Relaxed structures from a DFT study of these cases:
- an O vacancy with added H near the interface of amorphous La2O3 on amorphous SiO2
- an O vacancy near the interface of amorphous La2O3 on amorphous SiO2

They can include metastable forms and reference structures, such as a clean host or a free molecule. Learned potentials proposed many of the starting structures, and made any amorphous part.

A periodic cell (HLa36O123Si35, charge +2, net moment 1 μB), relaxed in r2SCAN:
195
Lattice="11 0 0 0 11 0 0 0 26.0342" pbc="T T T"
La 4.873 10.492 0.035
O 4.749 5.768 0.233
O 5.805 8.149 0.238
La 1.343 0.902 0.351
O 0.928 8.16 0.359
O 7.436 10.894 0.571
O 2.758 3.386 0.676
O 9.988 0.461 0.805
La 8.734 2.985 0.761
La 10.306 6.385 0.848
O 0.167 3.387 0.867
O 2.973 10.483 1.059
La 2.808 7.001 1.328
O 5.984 3.128 1.472
O 8.698 4.9 2.188
La 7.329 8.983 2.242
O 5.354 10.565 2.415
O 0.941 6.047 2.494
O 9.496 8.123 2.501
La 6.249 5.226 2.62
O 1.371 1.173 2.852
O 8.571 2.04 2.899
La 2.253 3.861 3.09
O 3.926 5.585 3.128
La 10.165 0.185 3.265
O 2.666 8.267 3.298
La 6.4 1.486 3.354
La 3.001 10.559 3.429
O 6.36 7.421 3.752
La 0.305 7.622 4.093
O 8.078 10.162 4.293
O 6.784 3.919 4.419
La 9.34 4.01 4.354
O 0.572 9.886 4.649
O 3.445 2.655 4.683
O 0.798 4.113 4.948
O 10.232 1.778 5.006
La 4.087 7.239 4.95
O 9.173 6.218 5.616
La 7.673 8.102 5.576
O 6.248 1.241 5.669
La 1.421 1.793 5.707
O 3.095 10.762 5.896
O 1.732 7.426 6.047
La 5.219 3.449 6.14
La 8.553 0.863 6.343
O 3.99 5.502 6.451
O 5.585 8.278 6.579
La 1.626 5.243 6.948
La 1.462 9.556 7.009
O 8.777 3.043 7.445
La 5.031 10.668 7.395
O 10.547 10.924 7.602
O 1.53 2.862 7.754
La 8.674 5.492 7.93
O 6.336 4.76 8.134
O 8.235 7.992 8.11
O 7.411 0.163 8.232
O 4.931 2 8.185
H 7.363 8.298 8.461
O 10.938 5.419 8.612
O 3.114 9.782 8.626
La 4.908 6.474 8.727
O 2.924 5.354 9.068
La 7.094 2.494 9.152
La 10.592 2.919 9.283
La 9.313 10.058 9.368
La 3.186 2.87 9.457
O 8.656 4.324 10.074
O 9.167 1.311 10.267
La 1.223 6.105 10.568
O 0.221 8.813 10.622
O 1.14 3.723 10.793
O 2.484 1.208 10.934
La 2.54 9.806 10.895
O 6.15 6.553 11.046
O 3.191 7.431 11.222
O 6.547 2.407 11.505
O 4.137 3.776 11.55
O 8.437 9.836 11.588
La 6.389 8.755 11.745
La 8.011 5.256 12.042
O 4.824 10.477 12.303
La 8.532 1.155 12.426
Si 5.401 3.149 12.375
La 1.993 2.61 12.656
O 10.639 6.27 12.651
La 4.248 6.094 12.761
La 10.252 8.76 12.802
O 0.043 1.477 13.113
O 6.021 4.417 13.155
O 1.937 5.109 13.173
O 1.491 9.706 13.167
O 4.662 2.019 13.327
O 8.867 3.391 13.286
O 8.132 7.527 13.321
Si 4.772 0.405 13.611
Si 0.565 5.656 13.842
O 5.664 7.692 13.887
O 9.581 10.688 14.151
O 3.392 0.167 14.428
O 6.155 0.228 14.497
Si 10.666 0.81 14.555
Si 7.12 7.696 14.597
Si 2.082 10.21 14.569
O 10.788 4.51 14.702
Si 9.482 3.521 14.77
O 0.944 6.889 14.888
O 0.969 0.166 15.31
O 9.962 2.073 15.356
O 3.515 6.349 15.397
O 2.55 8.907 15.42
O 7.404 9.101 15.367
O 8.296 4.099 15.722
O 7.408 6.56 15.709
Si 2.233 7.368 15.75
Si 6.724 10.475 15.846
O 5.632 4.738 16.159
Si 7.223 5.114 16.383
Si 4.223 5.402 16.58
O 7.792 0.388 16.653
O 5.463 10.193 16.821
O 3.09 4.295 16.919
O 2.075 7.292 17.36
O 0.948 2.901 17.707
O 4.472 6.387 17.84
Si 8.273 1.123 18.011
O 7.56 5.138 17.977
O 9.883 1.314 18.087
O 7.544 2.561 18.17
Si 2.364 3.534 18.153
Si 3.333 7.416 18.397
Si 5.192 9.862 18.379
O 3.912 8.901 18.48
O 3.393 2.373 18.596
Si 10.738 2.533 18.728
O 9.734 3.801 18.916
Si 8.112 3.91 18.878
O 6.521 9.144 19.017
O 4.851 0.231 19.178
O 7.873 0.312 19.342
O 1.975 4.539 19.375
Si 3.776 1.292 19.729
O 2.876 6.949 19.85
Si 7.587 9.884 19.999
O 2.451 0.503 20.221
O 0.378 2.141 20.175
O 9.018 9.161 20.279
O 7.574 4.033 20.399
Si 2.536 5.526 20.522
Si 1.109 0.963 21.017
O 4.42 2.147 20.961
O 3.896 4.821 21.044
O 0.052 10.758 21.119
O 0.342 8.168 21.225
Si 10.264 9.372 21.32
O 6.777 10.101 21.385
Si 4.412 3.515 21.815
O 1.532 5.902 21.751
Si 7.447 3.795 21.978
Si 1.357 7.449 22.266
O 2.885 8.063 22.294
O 5.874 3.817 22.415
O 1.634 1.49 22.464
O 8.025 2.344 22.456
O 8.154 4.995 22.788
O 9.602 9.392 22.792
Si 6.327 10.03 22.9
O 3.476 3.328 23.136
O 4.788 9.62 23.203
Si 3.874 8.309 23.524
O 6.432 0.49 23.604
Si 2.442 2.169 23.683
O 7.208 8.941 23.707
Si 7.599 1.621 23.85
O 0.836 7.732 23.775
O 4.851 7.087 23.93
Si 8.792 8.672 23.957
O 9.06 7.097 24.085
Si 8.35 5.638 24.252
O 8.864 0.848 24.532
O 1.321 2.956 24.592
O 3.357 1.32 24.722
O 0.939 10.3 24.754
O 7.037 2.679 24.908
O 3.035 8.639 24.894
O 6.917 5.927 24.998
Si 1.324 8.787 24.965
O 9.242 4.815 25.272
Si 5.606 6.82 25.367
O 9.158 9.306 25.408
La 4.896 3.485 25.548
O 1.422 5.501 25.788
Si 8.867 10.859 25.853
Si 1.38 3.925 25.957

A periodic cell (HLa36O123Si35, charge +1), relaxed in r2SCAN:
195
Lattice="11 0 0 0 11 0 0 0 26.0342" pbc="T T T"
La 4.841 10.483 0.102
O 4.722 5.757 0.248
O 5.755 8.153 0.249
La 1.307 0.923 0.349
O 0.891 8.167 0.397
O 7.394 10.898 0.589
O 2.712 3.39 0.699
O 9.95 0.488 0.777
La 8.686 3.012 0.753
O 0.118 3.418 0.876
La 10.272 6.387 0.947
O 2.933 10.537 1.1
La 2.77 6.979 1.381
O 5.966 3.089 1.463
O 8.63 4.913 2.203
La 7.298 8.956 2.284
O 5.317 10.533 2.442
O 0.891 6.077 2.576
O 9.505 8.161 2.571
La 6.195 5.165 2.668
O 1.312 1.235 2.813
O 8.585 2.06 2.854
La 2.207 3.784 3.136
O 3.867 5.567 3.141
La 10.124 0.204 3.234
O 2.633 8.31 3.319
La 6.45 1.397 3.41
La 2.942 10.642 3.487
O 6.334 7.38 3.748
La 0.327 7.752 4.151
O 8.009 10.246 4.185
O 6.722 3.801 4.422
La 9.289 3.945 4.384
O 3.438 2.502 4.627
O 0.64 10.031 4.658
La 4.06 7.242 4.948
O 10.115 1.713 5.039
O 0.762 4.02 4.994
La 7.667 7.996 5.624
O 6.301 1.141 5.726
O 8.979 6.041 5.665
La 1.319 1.726 5.798
O 3.075 10.718 5.986
La 5.171 3.331 6.15
O 1.754 7.457 6.065
La 8.608 0.614 6.411
O 4.016 5.455 6.412
O 5.571 8.185 6.603
La 1.646 5.23 6.944
O 9.648 9.046 6.903
La 1.418 9.556 7.123
La 5.023 10.618 7.378
O 8.774 2.877 7.492
H 9.38 8.295 7.499
O 1.712 2.92 7.708
O 10.902 0.464 7.832
La 8.69 5.287 7.971
O 6.261 4.592 8.144
O 4.913 1.879 8.182
O 7.379 0.06 8.329
O 10.942 5.277 8.556
La 4.975 6.414 8.609
O 3.238 9.57 8.672
O 2.946 5.373 9.066
La 7.102 2.369 9.167
La 10.691 2.679 9.156
La 9.44 10.088 9.413
La 3.268 2.897 9.47
O 8.625 4.213 10.093
O 9.171 1.291 10.299
La 1.172 5.983 10.554
O 0.251 9.012 10.593
O 1.178 3.645 10.749
O 2.548 1.182 10.912
La 2.53 9.774 10.919
O 5.943 6.582 11.051
O 2.964 7.406 11.353
O 6.546 2.399 11.525
O 4.131 3.767 11.602
O 8.496 9.883 11.613
La 6.502 8.705 11.691
La 8.017 5.246 11.965
O 4.939 10.467 12.254
La 8.547 1.171 12.449
Si 5.416 3.153 12.405
La 2.014 2.565 12.63
La 4.211 6.108 12.74
O 10.623 6.247 12.663
La 10.266 8.756 12.783
O 0.033 1.476 13.103
O 6.044 4.429 13.161
O 1.891 5.026 13.208
O 1.478 9.713 13.185
O 4.696 1.998 13.347
O 8.879 3.431 13.287
O 8.119 7.571 13.309
Si 4.832 0.375 13.573
Si 0.542 5.636 13.859
O 5.661 7.739 13.859
O 9.624 10.663 14.19
O 3.45 0.102 14.377
O 6.196 0.204 14.493
Si 10.686 0.815 14.554
Si 7.103 7.702 14.586
Si 2.101 10.218 14.567
Si 9.462 3.532 14.781
O 10.735 4.559 14.781
O 0.947 6.896 14.872
O 1.03 0.232 15.298
O 9.959 2.076 15.344
O 3.51 6.368 15.406
O 7.396 9.069 15.427
O 2.528 8.924 15.452
O 8.249 4.046 15.742
O 7.387 6.523 15.658
Si 2.218 7.377 15.75
Si 6.724 10.463 15.859
O 5.597 4.729 16.171
Si 7.194 5.097 16.366
Si 4.197 5.41 16.585
O 7.779 0.383 16.678
O 5.444 10.213 16.823
O 3.055 4.311 16.924
O 2.051 7.29 17.362
O 0.917 2.913 17.715
O 4.446 6.387 17.855
Si 8.246 1.132 18.03
O 7.531 5.149 17.965
O 9.854 1.327 18.105
O 7.513 2.568 18.19
Si 2.33 3.555 18.157
Si 3.306 7.422 18.398
Si 5.163 9.878 18.377
O 3.888 8.908 18.473
O 3.358 2.396 18.606
Si 10.707 2.552 18.736
O 9.704 3.821 18.913
Si 8.082 3.928 18.877
O 6.492 9.165 19.023
O 4.808 0.244 19.178
O 7.843 0.33 19.368
O 1.935 4.564 19.374
Si 3.743 1.311 19.736
O 2.843 6.971 19.856
Si 7.55 9.9 20.017
O 2.416 0.528 20.235
O 0.343 2.166 20.186
O 8.982 9.178 20.298
O 7.554 4.066 20.401
Si 2.497 5.548 20.525
Si 1.073 0.988 21.031
O 4.393 2.165 20.963
O 3.858 4.837 21.037
O 0.02 10.779 21.123
O 0.301 8.188 21.256
Si 10.227 9.396 21.341
O 6.727 10.106 21.395
Si 4.38 3.537 21.816
O 1.49 5.918 21.754
Si 7.419 3.812 21.979
Si 1.315 7.46 22.294
O 2.843 8.069 22.32
O 7.983 2.349 22.438
O 5.844 3.845 22.401
O 1.588 1.521 22.477
O 8.133 4.994 22.804
O 9.561 9.436 22.807
Si 6.271 10.053 22.913
O 3.441 3.354 23.131
O 4.737 9.626 23.212
O 6.363 0.524 23.591
Si 3.832 8.316 23.553
Si 2.403 2.207 23.692
O 7.165 8.982 23.725
Si 7.548 1.635 23.838
O 0.798 7.727 23.804
O 4.809 7.09 23.948
O 9.013 7.124 24.035
Si 8.748 8.699 23.964
Si 8.325 5.665 24.259
O 8.796 0.836 24.517
O 1.287 3.006 24.597
O 3.311 1.351 24.726
O 0.905 10.293 24.767
O 7.007 2.712 24.883
O 2.997 8.641 24.924
O 6.89 5.954 25
Si 1.285 8.782 25.001
O 9.224 4.867 25.289
Si 5.567 6.819 25.385
O 9.116 9.312 25.422
La 4.856 3.466 25.584
O 1.397 5.528 25.837
Si 8.815 10.868 25.857
Si 1.343 3.95 25.983

A periodic cell (HLa36O123Si35, charge -1), relaxed in r2SCAN:
195
Lattice="11 0 0 0 11 0 0 0 26.0342" pbc="T T T"
Si 1.349 3.895 0.068
La 4.889 10.426 0.108
O 5.694 8.077 0.27
O 0.93 8.197 0.359
La 1.314 0.87 0.468
O 7.385 10.813 0.587
O 9.952 0.417 0.811
La 8.703 2.987 0.805
O 2.711 3.332 0.826
O 0.1 3.286 0.896
La 10.311 6.44 0.972
O 2.991 10.459 1.097
La 2.805 7.023 1.417
O 6.095 3.233 1.52
O 8.761 4.946 2.234
La 7.225 8.949 2.515
O 5.362 10.527 2.459
O 0.894 6.13 2.643
O 9.501 8.261 2.579
O 8.565 1.995 2.845
La 6.424 5.277 2.799
O 1.26 0.946 2.889
O 4.074 5.674 2.918
La 10.05 0.014 3.287
La 2.642 3.788 3.339
La 6.325 1.506 3.429
O 2.824 8.293 3.381
La 3.064 10.606 3.511
O 6.417 7.423 4.031
O 4.055 2.204 4.082
La 9.53 3.855 4.338
La 0.109 7.546 4.306
O 7.928 10.19 4.411
O 6.897 3.95 4.532
O 0.929 3.615 4.903
O 0.42 9.844 4.861
O 10.048 1.578 5.032
La 4.03 7.124 4.974
O 3.556 4.878 5.586
O 9.95 5.771 5.644
O 6.269 1.312 5.778
La 1.17 1.428 5.87
O 2.983 10.735 5.983
O 1.815 7.321 6.066
La 7.53 8.477 6.12
La 5.267 3.402 6.169
La 8.452 0.95 6.513
La 1.453 5.079 6.755
O 5.285 8.14 6.845
La 1.158 9.314 7.131
O 9.568 8.229 7.348
O 8.765 3.146 7.472
La 4.806 10.559 7.499
O 10.688 0.323 7.682
O 1.548 2.79 7.731
O 7.384 10.204 7.656
La 8.916 5.758 7.888
O 6.165 4.887 8.071
O 4.978 1.945 8.255
O 10.947 5.251 8.607
O 2.887 9.687 8.593
O 2.921 5.353 8.845
La 4.872 6.7 8.98
La 10.564 2.755 9.134
La 7.033 2.941 9.175
La 9.315 9.767 9.198
La 3.196 2.925 9.39
H 5.199 9.134 9.739
O 8.845 1.335 9.952
O 8.624 4.409 10.071
La 1.204 6.006 10.479
O 0.294 8.954 10.47
O 1.147 3.657 10.729
La 2.626 9.777 10.839
O 2.584 1.196 10.895
O 3.134 7.307 11.112
O 5.953 6.534 11.166
O 6.524 2.491 11.504
O 4.123 3.814 11.549
O 8.465 9.955 11.487
La 6.487 8.777 11.693
La 8.054 5.418 11.971
La 8.519 1.213 12.19
O 4.91 10.506 12.312
Si 5.387 3.211 12.397
La 2.009 2.574 12.575
La 10.24 8.77 12.597
O 10.689 6.288 12.655
La 4.242 6.126 12.785
O 10.997 1.463 12.966
O 1.52 9.634 13.107
O 8.858 3.453 13.218
O 5.984 4.465 13.207
O 1.938 5.046 13.219
O 4.659 2.047 13.333
O 8.168 7.629 13.375
Si 4.78 0.431 13.602
Si 0.577 5.647 13.85
O 5.681 7.755 13.914
O 9.514 10.696 14.035
O 3.37 0.164 14.375
Si 10.604 0.806 14.411
Si 2.058 10.203 14.497
O 6.115 0.269 14.559
Si 7.129 7.751 14.621
Si 9.454 3.534 14.7
O 10.743 4.545 14.72
O 0.972 6.856 14.928
O 0.921 0.177 15.176
O 9.956 2.076 15.254
O 3.541 6.394 15.445
O 2.512 8.941 15.432
O 7.377 9.122 15.472
O 8.277 4.075 15.708
O 7.42 6.574 15.706
Si 2.235 7.394 15.767
Si 6.706 10.518 15.876
O 5.643 4.757 16.206
Si 7.245 5.127 16.368
Si 4.242 5.437 16.609
O 7.789 0.438 16.662
O 5.455 10.266 16.885
O 3.11 4.329 16.965
O 2.086 7.332 17.385
O 0.972 2.906 17.732
O 4.487 6.418 17.879
Si 8.279 1.166 18.009
O 7.601 5.17 17.969
O 9.889 1.35 18.091
O 7.557 2.604 18.189
Si 2.377 3.559 18.182
Si 3.338 7.44 18.422
Si 5.188 9.899 18.427
O 3.915 8.926 18.526
O 3.403 2.401 18.641
Si 10.751 2.558 18.744
O 9.76 3.836 18.917
Si 8.137 3.951 18.889
O 6.517 9.178 19.061
O 4.836 0.251 19.25
O 7.87 0.356 19.337
O 1.957 4.559 19.398
Si 3.767 1.322 19.786
O 2.873 6.958 19.866
Si 7.595 9.937 20.015
O 0.364 2.168 20.203
O 2.433 0.543 20.267
O 9.031 9.215 20.258
O 7.621 4.066 20.417
Si 2.514 5.546 20.55
O 4.409 2.172 21.011
Si 1.1 1.01 21.079
O 3.858 4.83 21.085
O 0.306 8.198 21.232
O 0.049 10.797 21.166
Si 10.245 9.414 21.341
O 6.82 10.178 21.407
O 1.491 5.933 21.756
Si 4.4 3.539 21.873
Si 7.458 3.804 21.998
Si 1.321 7.482 22.28
O 2.838 8.108 22.26
O 5.881 3.865 22.387
O 1.624 1.557 22.511
O 8.004 2.338 22.465
O 8.176 4.97 22.831
O 9.539 9.433 22.781
Si 6.284 10.107 22.899
O 4.733 9.693 23.081
O 3.486 3.343 23.194
Si 3.853 8.378 23.471
O 6.351 0.564 23.598
O 7.151 9.038 23.742
Si 2.441 2.196 23.768
O 4.886 7.194 23.823
O 0.81 7.753 23.784
Si 7.556 1.645 23.88
O 8.967 7.129 23.977
Si 8.733 8.705 23.953
Si 8.311 5.67 24.286
O 8.784 0.819 24.557
O 1.343 2.998 24.671
O 0.937 10.33 24.739
O 3.352 1.325 24.776
O 3.029 8.677 24.846
O 7.011 2.727 24.91
O 6.853 5.945 24.978
Si 1.319 8.821 24.973
O 9.213 4.919 25.341
Si 5.51 6.812 25.305
O 9.155 9.288 25.396
La 4.86 3.469 25.714
O 1.362 5.473 25.95
Si 8.816 10.82 25.889
O 4.534 5.75 26.02

A periodic cell (HLa36O123Si35, charge +3), relaxed in r2SCAN:
195
Lattice="11 0 0 0 11 0 0 0 26.0342" pbc="T T T"
La 4.873 10.496 0.02
O 5.789 8.144 0.24
O 4.768 5.744 0.274
La 1.314 0.884 0.359
O 0.92 8.13 0.378
O 7.419 10.865 0.598
O 2.749 3.392 0.708
O 9.977 0.412 0.833
La 8.713 2.951 0.769
La 10.294 6.359 0.85
O 0.159 3.342 0.884
O 2.984 10.517 1.079
La 2.787 6.941 1.336
O 6.002 3.064 1.501
O 8.672 4.888 2.215
La 7.28 8.923 2.232
O 0.921 5.988 2.514
O 5.356 10.533 2.478
La 6.231 5.143 2.642
O 9.492 8.19 2.579
O 8.616 2.007 2.903
O 1.359 1.134 2.963
La 2.24 3.801 3.113
O 3.904 5.53 3.164
La 10.12 0.078 3.286
O 2.649 8.248 3.302
La 3.036 10.525 3.409
La 6.518 1.361 3.474
O 6.339 7.374 3.77
La 0.262 7.547 4.123
O 8.011 10.239 4.261
O 6.782 3.791 4.444
La 9.319 3.982 4.37
O 3.447 2.622 4.788
O 0.447 9.806 4.792
La 4.102 7.219 4.924
O 0.767 4.008 4.958
O 10.114 1.676 5.11
O 9.202 6.195 5.559
La 7.71 8.152 5.591
La 1.399 1.719 5.719
O 6.393 1.127 5.922
O 3.043 10.713 5.938
O 1.744 7.367 6.056
La 5.23 3.421 6.154
La 8.692 0.897 6.55
O 4.036 5.486 6.455
O 5.56 8.281 6.631
La 1.673 5.179 6.925
La 1.404 9.465 7.025
La 4.903 10.627 7.404
O 8.795 3.067 7.467
O 10.613 10.981 7.727
O 1.521 2.826 7.767
La 8.786 5.76 7.922
O 8.578 8.153 7.852
O 6.397 4.905 8.119
O 4.994 2.022 8.255
O 10.992 5.436 8.585
H 7.009 8.999 8.597
O 3.142 9.669 8.648
La 4.886 6.552 8.654
O 2.956 5.35 9.049
La 7.065 2.875 9.202
O 6.656 9.704 9.182
La 10.569 2.928 9.252
La 9.442 9.812 9.407
La 3.178 2.868 9.474
O 8.921 1.297 10.005
O 8.686 4.454 10.086
La 1.249 6.102 10.561
O 0.228 8.769 10.602
O 1.13 3.719 10.781
O 6.204 6.699 10.925
La 2.529 9.825 10.924
O 2.486 1.215 10.953
O 3.213 7.48 11.177
O 6.579 2.52 11.522
O 4.141 3.825 11.54
La 6.443 8.86 11.616
O 8.571 9.849 11.604
La 8.043 5.343 12.091
La 8.55 1.19 12.299
O 4.862 10.55 12.251
Si 5.405 3.227 12.387
O 10.627 6.299 12.643
La 1.992 2.646 12.668
La 4.25 6.186 12.76
La 10.251 8.775 12.902
O 0.014 1.505 13.039
O 6.009 4.524 13.14
O 1.94 5.163 13.133
O 8.874 3.416 13.246
O 1.494 9.71 13.153
O 4.683 2.076 13.322
O 8.125 7.576 13.309
Si 4.793 0.453 13.58
Si 0.57 5.692 13.826
O 5.655 7.79 13.815
O 9.555 10.745 14.122
O 3.396 0.198 14.366
O 6.158 0.264 14.482
Si 10.648 0.861 14.506
Si 2.089 10.247 14.547
Si 7.088 7.755 14.569
Si 9.479 3.558 14.737
O 10.799 4.535 14.668
O 0.949 6.931 14.867
O 0.969 0.226 15.242
O 9.976 2.12 15.323
O 3.517 6.387 15.384
O 2.539 8.952 15.417
O 7.402 9.142 15.35
O 8.291 4.161 15.667
O 7.342 6.596 15.667
Si 2.235 7.406 15.748
Si 6.72 10.515 15.84
O 5.618 4.749 16.146
Si 7.206 5.149 16.361
Si 4.212 5.418 16.57
O 7.79 0.417 16.651
O 5.457 10.223 16.807
O 3.071 4.316 16.895
O 2.074 7.32 17.354
O 0.947 2.911 17.707
O 4.463 6.397 17.834
Si 8.267 1.149 18.015
O 7.563 5.163 17.951
O 9.877 1.337 18.085
Si 2.361 3.555 18.143
O 7.542 2.591 18.154
Si 3.332 7.433 18.397
Si 5.189 9.888 18.368
O 3.916 8.916 18.465
O 3.4 2.406 18.59
Si 10.734 2.555 18.729
O 9.734 3.829 18.898
Si 8.113 3.938 18.865
O 6.522 9.175 19.003
O 4.839 0.252 19.168
O 7.861 0.344 19.349
O 1.974 4.567 19.358
Si 3.767 1.315 19.72
O 2.881 6.966 19.852
Si 7.577 9.911 20
O 2.434 0.531 20.203
O 0.364 2.167 20.183
O 9.008 9.193 20.292
O 7.585 4.043 20.395
Si 2.528 5.541 20.52
Si 1.101 0.985 21.016
O 4.404 2.156 20.965
O 3.873 4.826 21.064
O 0.042 10.783 21.135
O 0.338 8.192 21.233
Si 10.258 9.394 21.329
O 6.752 10.107 21.384
O 1.515 5.917 21.743
Si 4.406 3.521 21.823
Si 7.448 3.787 21.971
Si 1.346 7.459 22.269
O 2.877 8.066 22.313
O 5.876 3.822 22.404
O 1.641 1.495 22.468
O 8.012 2.328 22.459
O 8.163 4.971 22.801
O 9.604 9.393 22.808
Si 6.324 10.008 22.904
O 3.493 3.318 23.164
O 4.788 9.601 23.244
Si 3.862 8.293 23.548
O 6.439 0.459 23.63
Si 2.449 2.16 23.692
O 7.207 8.903 23.688
O 0.828 7.725 23.786
Si 7.595 1.608 23.856
O 4.82 7.056 23.959
Si 8.789 8.651 23.956
O 9.07 7.077 24.096
Si 8.35 5.622 24.259
O 8.855 0.847 24.57
O 1.325 2.936 24.613
O 3.352 1.304 24.741
O 0.925 10.282 24.792
O 7.025 2.666 24.911
O 3.025 8.631 24.92
O 6.917 5.924 25.004
Si 1.314 8.765 24.984
O 9.23 4.803 25.299
Si 5.6 6.801 25.382
O 9.132 9.281 25.417
La 4.897 3.453 25.574
O 1.382 5.479 25.806
Si 8.851 10.831 25.873
Si 1.366 3.901 25.976

A periodic cell (HLa36O123Si35, charge +3), relaxed in r2SCAN:
195
Lattice="11 0 0 0 11 0 0 0 26.0342" pbc="T T T"
La 4.912 10.471 0.042
O 4.758 5.751 0.23
La 1.353 0.903 0.33
O 5.815 8.13 0.272
O 0.942 8.174 0.359
O 7.453 10.861 0.613
La 8.765 2.977 0.739
O 2.765 3.409 0.651
O 10.008 0.443 0.814
La 10.304 6.41 0.818
O 0.184 3.376 0.869
O 3.008 10.524 1.061
La 2.806 6.984 1.291
O 5.977 3.119 1.47
O 8.705 4.905 2.17
La 7.328 8.968 2.335
O 0.937 6.047 2.481
O 9.528 8.164 2.492
O 5.371 10.55 2.457
La 6.266 5.23 2.579
O 1.369 1.182 2.867
O 8.588 2.025 2.885
La 2.251 3.852 3.048
O 3.934 5.574 3.113
La 10.175 0.17 3.263
La 6.412 1.51 3.311
O 2.678 8.273 3.264
La 3.008 10.569 3.412
O 6.361 7.397 3.807
La 0.291 7.628 4.064
La 9.345 4.016 4.322
O 6.794 3.898 4.379
O 8.127 10.131 4.397
O 3.459 2.637 4.643
O 0.608 9.89 4.665
O 0.819 4.103 4.939
La 4.097 7.234 4.861
O 10.222 1.761 5.026
O 9.201 6.18 5.581
O 6.247 1.236 5.674
La 1.43 1.801 5.676
La 7.696 8.096 5.732
O 3.076 10.802 5.923
O 1.74 7.433 6.03
La 5.226 3.435 6.072
La 8.565 0.824 6.345
O 3.997 5.489 6.431
O 5.495 8.206 6.652
La 1.622 5.263 6.902
La 1.469 9.536 6.993
La 5.013 10.746 7.328
O 8.816 2.975 7.512
O 10.522 10.824 7.618
O 1.563 2.886 7.75
La 8.724 5.58 7.919
O 8.357 7.897 8.032
O 6.358 4.748 8.063
O 7.31 0.062 8.227
O 4.91 2.036 8.175
La 4.983 6.514 8.43
O 10.967 5.408 8.596
O 3.21 9.701 8.701
La 7.101 2.51 9.108
O 2.927 5.513 9.091
La 10.603 2.864 9.229
La 9.186 9.838 9.252
La 3.216 3.021 9.429
O 8.655 4.383 10.121
O 9.142 1.302 10.202
La 1.124 6.113 10.504
O 0.182 8.779 10.617
O 2.413 1.319 10.846
O 1.107 3.793 10.789
La 2.373 10.003 10.849
H 3.899 7.443 10.858
O 5.737 6.883 10.955
O 3.098 7.581 11.398
O 6.533 2.409 11.477
O 8.388 9.798 11.544
O 4.119 3.801 11.606
La 6.333 8.823 11.912
La 8.124 5.23 12.077
La 8.559 1.149 12.328
O 4.737 10.546 12.265
Si 5.413 3.153 12.367
La 1.952 2.671 12.635
O 10.601 6.249 12.671
La 10.22 8.764 12.785
La 4.252 6.017 12.923
O 0.055 1.463 13.091
O 6.059 4.452 13.101
O 1.46 9.712 13.141
O 1.929 5.138 13.207
O 8.892 3.394 13.274
O 8.1 7.529 13.327
O 4.692 2.055 13.364
Si 4.729 0.432 13.61
Si 0.544 5.667 13.87
O 5.664 7.653 13.963
O 9.548 10.694 14.091
O 3.332 0.211 14.402
O 6.104 0.143 14.47
Si 10.643 0.796 14.528
Si 2.051 10.211 14.549
Si 7.139 7.672 14.649
O 10.775 4.509 14.721
Si 9.476 3.507 14.78
O 0.916 6.907 14.903
O 0.917 0.125 15.303
O 9.958 2.057 15.337
O 3.487 6.347 15.415
O 2.556 8.908 15.38
O 7.415 9.091 15.384
O 8.265 4.065 15.709
O 7.464 6.538 15.738
Si 2.212 7.386 15.762
Si 6.704 10.46 15.851
O 5.617 4.774 16.137
Si 7.22 5.093 16.4
O 7.767 0.405 16.619
Si 4.207 5.41 16.611
O 5.458 10.167 16.835
O 3.087 4.297 16.941
O 2.061 7.326 17.366
O 0.935 2.909 17.703
O 4.458 6.409 17.852
Si 8.264 1.109 17.995
O 7.54 5.106 17.99
O 9.872 1.31 18.055
O 7.525 2.539 18.177
Si 2.354 3.522 18.168
Si 3.313 7.432 18.416
Si 5.189 9.856 18.402
O 3.893 8.914 18.503
O 3.381 2.354 18.587
Si 10.727 2.519 18.72
O 9.716 3.78 18.923
Si 8.096 3.88 18.898
O 6.507 9.121 19.04
O 4.863 0.235 19.184
O 7.88 0.272 19.31
O 1.976 4.518 19.397
Si 3.776 1.287 19.732
O 2.846 6.943 19.855
Si 7.593 9.861 20.003
O 2.458 0.49 20.224
O 0.372 2.114 20.158
O 9.021 9.136 20.281
O 7.554 4.006 20.413
Si 2.537 5.516 20.536
Si 1.109 0.945 21.011
O 4.416 2.156 20.955
O 3.918 4.834 21.039
O 0.056 10.738 21.11
O 0.347 8.148 21.231
Si 10.269 9.352 21.32
O 6.799 10.111 21.394
Si 4.41 3.52 21.814
O 1.54 5.885 21.772
Si 7.44 3.776 21.995
Si 1.364 7.437 22.275
O 2.895 8.046 22.303
O 5.869 3.796 22.441
O 1.624 1.486 22.455
O 8.028 2.328 22.472
O 8.147 4.984 22.792
O 9.608 9.384 22.792
Si 6.337 10.023 22.905
O 3.454 3.343 23.121
O 4.797 9.612 23.201
Si 3.887 8.301 23.528
O 6.436 0.476 23.627
Si 2.434 2.173 23.667
O 7.216 8.934 23.717
O 0.843 7.731 23.782
Si 7.607 1.605 23.866
O 4.87 7.086 23.944
Si 8.801 8.664 23.958
O 9.07 7.087 24.082
Si 8.36 5.629 24.25
O 8.864 0.833 24.561
O 1.308 2.953 24.581
O 3.358 1.334 24.707
O 0.959 10.305 24.744
O 7.05 2.668 24.923
O 3.049 8.634 24.9
O 6.937 5.921 25.018
Si 1.337 8.791 24.96
O 9.263 4.807 25.263
Si 5.622 6.812 25.379
O 9.176 9.289 25.411
La 4.899 3.474 25.516
O 1.401 5.506 25.772
Si 1.376 3.928 25.938
Si 8.878 10.832 25.877
